First-principles data

tetragonal GaAl₂PAs₂ (I-4m2, #119), under uniaxial strain of +2% in the [001] direction by PBEsol (remark: without LO-TO splitting) -> highest zone-center phonon 413 cm-1
rhombohedral LaNiAl₄Ge₂ (R-3m, #166), under biaxial strain of +2% in the (0001) plane, other dimensions fixed by r2SCAN (remark: without LO-TO splitting) -> highest zone-center phonon 329 cm-1
hexagonal Ti₄AuAsC₂ (P-6m2, #187) by PBEsol (remark: without LO-TO splitting) -> highest zone-center phonon 622 cm-1
cubic FeOsRhGe (F-43m, #216) by HISS (remark: without LO-TO splitting) -> highest zone-center phonon 251 cm-1
trigonal SnSi₇ (P3m1, #156) by r2SCAN (remark: without LO-TO splitting) -> highest zone-center phonon 495 cm-1
tetragonal RbIn₄I₅ (I4/m, #87), biaxially strained by +2.25% in the (001) plane by r2SCAN (remark: without LO-TO splitting) -> highest zone-center phonon 109 cm-1
uzonite (tetraarsenic pentasulfide), at a pressure of 1 GPa by PET-MAD-S 1.6+D3(BJ) (machine-learned potential) (remark: without LO-TO splitting) -> highest zone-center phonon 368 cm-1
Mg2Cd4TeSSe4 (C2/m), -1.5% biaxial strain in the (001) plane by r2SCAN (remark: without LO-TO splitting) -> highest zone-center phonon 236 cm-1
cubic SrAlO₃ (Pm-3m, #221), +4.5% shear, axes [110] and [001] by r2SCAN (remark: without LO-TO splitting) -> highest zone-center phonon 639 cm-1
omega-molybdenum by GAM (remark: without LO-TO splitting) -> highest zone-center phonon 218 cm-1
HgZn3Te4 (Amm2) by Stillinger-Weber (force field) (remark: without LO-TO splitting) -> highest zone-center phonon 273 cm-1
tetragonal Cs₂SeI₄ (I4/mmm, #139), biaxially strained by -2.4% in the (001) plane by CHGNet 0.3.0+D3(BJ) (machine-learned potential) (remark: without LO-TO splitting) -> highest zone-center phonon 148 cm-1
monoclinic Mg₂LaTaO₆ (C2/m, #12) by PBEsol (remark: without LO-TO splitting) -> highest zone-center phonon 795 cm-1
hexagonal WCu₂ (P6/mmm, #191) by MACE-MPA-0 (machine-learned potential) (remark: without LO-TO splitting) -> highest zone-center phonon 274 cm-1
tetragonal WPd₃ (I4/mmm, #139), uniaxially strained by +2% along [110], zero transverse strain by r2SCAN (remark: without LO-TO splitting) -> highest zone-center phonon 226 cm-1
tetragonal RhPd₅ (P4/mmm, #123), biaxially strained by -3% in the (100) plane by PET-OMat-S (machine-learned potential) (remark: without LO-TO splitting) -> highest zone-center phonon 229 cm-1
tetragonal Zr₄RuRh (P4/mmm, #123) by SevenNet-0 (machine-learned potential) (remark: without LO-TO splitting) -> highest zone-center phonon 167 cm-1
NaH3N3C3O3Cl (R3m), -0.75% biaxial strain in the (0001) plane by r2SCAN+D4 (remark: without LO-TO splitting) -> highest zone-center phonon 3291 cm-1
orthorhombic Pt₂SeS (Fmmm, #69), under uniaxial strain of -1.5% in the [100] direction by PET-OMAD-S (machine-learned potential) (remark: without LO-TO splitting) -> highest zone-center phonon 397 cm-1
hexagonal Cd₂ZnS₃ (P6₃mc, #186) by PET-OMat-S (machine-learned potential) (remark: without LO-TO splitting) -> highest zone-center phonon 312 cm-1
rhombohedral PbMgC₂O₆ (R-3, #148), same cell size and shape as BaMgC₂O₆ by r2SCAN (remark: without LO-TO splitting) -> highest zone-center phonon 1412 cm-1
Nb7Pt (P4/mmm) by rev-vdW-DF2 (remark: without LO-TO splitting) -> highest zone-center phonon 244 cm-1
cubic TaIrGe (F-43m, #216) by r2SCAN (remark: without LO-TO splitting) -> highest zone-center phonon 208 cm-1
tetragonal Ti₂AuH₂ (I4/mmm, #139) by PBEsol (remark: without LO-TO splitting) -> highest zone-center phonon 1304 cm-1
Pt4Pd3Si (I4/mmm) by r2SCAN (remark: without LO-TO splitting) -> highest zone-center phonon 250 cm-1
monoclinic ScGaSe₂O₆F₂ (Pm, #6), same cell size and shape as LuScSe₂O₆F₂ by r2SCAN (remark: without LO-TO splitting) -> highest zone-center phonon 833 cm-1
tetragonal Ag₁₀CoNi (I4/mmm, #139) by PBEsol (remark: without LO-TO splitting) -> highest zone-center phonon 217 cm-1
D03 Fe₃Ge, biaxially strained by +2% in the (110) plane by MACE-MPA-0 (machine-learned potential) (remark: without LO-TO splitting) -> highest zone-center phonon 246 cm-1
tetragonal CuCd₂AlSe₄ (I-42m, #121) by PBEsol (remark: without LO-TO splitting) -> highest zone-center phonon 337 cm-1
cubic Fe₇Pt (Im-3m, #229), same cell size and shape as Fe₇Ni by r2SCAN (remark: without LO-TO splitting) -> highest zone-center phonon 351 cm-1
hexagonal MgZrAg (P6₃/mmc, #194) by PBEsol (remark: without LO-TO splitting) -> highest zone-center phonon 270 cm-1
monoclinic SrPb₂O₂I₂ (C2/m, #12), under biaxial strain of +3% in the (001) plane, other dimensions fixed by rVV10 (remark: without LO-TO splitting) -> highest zone-center phonon 381 cm-1